CoNiGe2(010) slab (Pmn21), t_film = 16.0 Å by GGA-PBE → calculated bandgap energy 0.00 eV
orthorhombic PtSi (Pnma), Al substituting for Si, 25% Al by GGA-PBE → electronic density of states near the Fermi level (within about 0.4 eV) 0.207 states/eV per atom
hcp Au (P63/mmc), (10-10) surface, 20.2 Å film by r²SCAN → electronic density of states near the Fermi level (within about 0.4 eV) 0.298 states/eV per atom
Fe3Ni4 (C2/m), (001) surface, 17.4 Å film by SevenNet-0 (machine-learned potential) → surface energy γ 1.46 J/m2
TiTaO4 (I41md) by GGA-PBEsol → electronic density of states near the Fermi level (within about 0.4 eV) 0.515 states/eV per atom, spin polarization P close to the Fermi level 36.97 %, maximum atom-resolved spin moment 0.403 μ_B
TaSiAs (P4/nmm) by LDA → electronic density of states near the Fermi level (within about 0.2 eV) 0.247 states/eV per atom
rutile (TiO2), (100)-oriented surface, t_film = 4.6 Å by GGA-PBE → calculated bandgap energy 3.20 eV; vs expt.: bulk TiO2 (rutile, P42/mnm): band gap 3.1 eV (nominal reported gap)
SnGeSb4Te8 (Cm) by r2SCAN+rVV10 (remark: doubtful: it includes the strain energy of another functional's geometry) → E_form -0.11 eV atom⁻¹
W5MoN6 (Pmm2), neutral point defect V_W (site 3 of 3), 24 atoms per supercell, pure elements as reference by revPBE (remark: doubtful: it includes the strain energy of another functional's geometry) → formation energy E_f -1.94 eV
Pt2Pd4Si3 (Amm2) by TPSS (remark: doubtful) → electronic density of states near the Fermi level (within about 0.4 eV) 0.205 states/eV per atom
MgAl2Se4 spinel by GGA-PBEsol → E_form -0.95 eV atom⁻¹
BaTiSi3O9 (P-6c2), neutral point defect Ba_i, 28-atom host supercell by B3LYP → calculated E_LUMO − E_HOMO 1.599 eV
CuAl2-type CrSb2(101) slab, t_film = 4.3 Å by r²SCAN (remark: doubtful: it includes the strain energy of another functional's geometry) → surface energy γ 0.18 J/m2
MgZnSe2 (P3m1), point defect I_Se (site 2 of 6), site fraction 1/18 by GGA-PBE → substitution energy E_sub 1.98 eV
Cu2GaBi (P-6m2), (11-20) surface, 4.1 Å film by SevenNet-l3i5 (machine-learned potential) → surface energy γ 0.39 J/m2
LiBiO3 (R-3c), point defect N_O, x_N = 16.7% by GGA-PBE → calculated width of the largest electronic gap close to EF 1.777 eV, calculated E_LUMO − E_HOMO 0.465 eV; vs expt.: undoped LiBiO3 (Pccn): optical gap 1.8 eV (diffuse reflectance)
orthorhombic LaScO3 (Pnma) by r2SCAN+D3(BJ) → E_form -3.89 eV atom⁻¹
Zr2NbMn8Al (P3m1) by SevenNet-0 (machine-learned potential) → elastic stiffness c44 25.52 GPa, ω_max(Γ) of the simulation cell 300.7 cm⁻¹, alloy formation enthalpy from the P3m1 parent compounds Zr3Mn8Al and Nb3Mn8Al 11.61 meV/atom, Voigt-Reuss-Hill Poisson ratio ν_VRH 0.419, polycrystalline longitudinal sound velocity 5.257 km s⁻¹, polycrystalline transverse sound velocity 1.961 km s⁻¹
ZnO, film with its surfaces parallel to the (10-10) planes, t ≈ 11 Å, outermost Zn atoms replaced with Cd by PBE0@PBE → calculated min. direct gap 2.625 eV
SnSeS (P1), 2D sheet, layer number N = 1 by HSE06@PBE (remark: doubtful) → E_vac − E_VBM 6.83 eV
Pd (Fm-3m), (110) surface, 8.2 Å film by PBE+rVV10L (remark: doubtful: it includes the strain energy of another functional's geometry) → surface energy γ 1.99 J/m2; vs expt.: Pd (fcc, Fm-3m): mean surface energy 2.1 J/m²
Ca2Ti2MnO8 (C2/m) by HSE (remark: doubtful: it includes the strain energy of another functional's geometry) → alloy formation enthalpy from the C2/m parent compounds Ca2Mn3O8 and Ca2Ti3O8 -6.543 meV/atom
W3MoSi8 (P2/m), point defect Hf_W (site 1 of 2), site fraction 1/6 by MACE-MPA-0 (machine-learned potential) → substitution energy E_sub 0.48 eV
In2Ga3P5 (R3m), (11-20) surface, 4.0 Å film by PET-OMAD-S+D3(BJ) (machine-learned potential) → surface energy γ 0.88 J/m2